crystal; symmetry; theory; result
MnTaTe4; P2/m; hybrid DFT (HSE06); theoretical band gap 0.00 eV
K2Sr(SeO4)2; R-3m; DFT (r2SCAN); "quadrupole coupling size (Sr) 67.0 MHz; highest NQR line (Sr) 11.2 MHz; field gradient Vzz (Se) -0.54 ×10²¹ V/m²; field gradient's asymmetry (Se) 0.00"
MgVP2O7; C2; r2SCAN+U; net moment 0.00 μB per atom
LiEu2Ge3; Pnnm; DFT (r2SCAN); "shear modulus 33.9 GPa; Young's modulus 82.3 GPa; Poisson ratio 0.21; density 6.24 g/cm³; hydrostatic bulk modulus 47.7 GPa; universal anisotropy index 0.34"
FeCo2; P-3m1; DFT (r2SCAN); "mean Bader charge (Fe) 0.26 e; mean Bader charge (Co) -0.13 e"
Sc5Pd4Al; P4/mmm; DFT (r2SCAN); "states at the Fermi level per eV per atom of its element (Sc 3d) 0.72; states at the Fermi level per eV per atom of its element (Pd 4d) 0.20; states at the Fermi level per eV per atom of its element (Al 3p) 0.24"
La3MgPt2AuIn2; Amm2; DFT (r2SCAN); "quadrupole coupling size (In) 78.0 MHz; highest NQR line (In) 13.0 MHz"
Cu7Mn11O24; P1; r2SCAN+U; "nearest neighbours (Mn–O) 1.87 Å; nearest neighbours (Cu–O) 1.94 Å"